{"compound": "ZrTe3", "space_group": "P21/m", "method": "r2SCAN with spin–orbit coupling", "remark": "The undoped crystal's own electrons and holes change the coefficient by 10 μV/K or more up to 10²¹ per cm³ at 300 K, up to 10²¹ at 600 K and up to 10²¹ at 900 K, and the second set's often at heavier doping and lower temperature too. Those values, of which some even have their sign reversed, hang on the overlap, and on giving electrons and holes the same relaxation time. r2SCAN can close a real gap. HSE06 gives these bands no gap", "Seebeck coefficient along the most conductive principal axis at room temperature without doping [μV/K]": -24, "Seebeck coefficient along the most conductive principal axis at 600 K without doping [μV/K]": -46, "Seebeck coefficient along the most conductive principal axis at 900 K without doping [μV/K]": -62, "thermoelectric power of the undoped crystal along its second-best conducting axis at room temperature [μV/K]": 9, "thermoelectric power of the undoped crystal along its second-best conducting axis at 600 K [μV/K]": 24, "thermoelectric power of the undoped crystal along its second-best conducting axis at 900 K [μV/K]": 41}
{"compound": "Cs2Ag2ThSe4", "space_group": "C2/m", "system": "at 300 K", "method": "r2SCAN+rVV10", "percentage ratio of third-order to harmonic forces under classical thermal sampling": 24, "percentage contribution of four-phonon processes to the scattering of heat-carrying phonons": 18, "coherences' conductivity κ_C as a percentage of total lattice thermal conductivity": 9}
{"compound": "copper germanate", "space_group": "P2₁/c, No. 14", "method": "r2SCAN meta-GGA", "square root of the per-axis mean-square displacement (MSD) of Cu at 298 K [Å]": 0.075, "square root of the per-axis mean-square displacement (MSD) of Ge at 298 K [Å]": 0.058, "square root of the per-axis mean-square displacement (MSD) of O at 298 K [Å]": 0.075}
{"compound": "Na₂MnTe₂ (sodium manganese telluride)", "space_group": "Ibam, No. 72", "system": "T/K = 300", "method": "r2SCAN+rVV10", "lattice contribution to the thermal conductivity parallel to a [W m⁻¹ K⁻¹]": 1.5, "phonon thermal conductivity along b [W m⁻¹ K⁻¹]": 0.86, "lattice part of the thermal conductivity along c [W m⁻¹ K⁻¹]": 1.6}